Simulation summary

Calculations on an In atom (bonded to 6 O; 3.73 Å from the defect) at interstitial H (charge +1; as a hydroxyl; nearest metals Ga at 2.3 Å, Ga at 2.5 Å, In at 3.2 Å, Ga at 3.4 Å and In at 3.5 Å) in a-InGaZnO<sub>4</sub> cooled at a rate of 270 × 10¹² K/s with HSE06 on r²SCAN geometries (remark: such values missed their lab check, which had only other elements; a learned potential made the glass; includes a lasting rearrangement of the glass) yield a ¹¹⁵In nuclear quadrupole coupling constant (C_Q) of -185 MHz.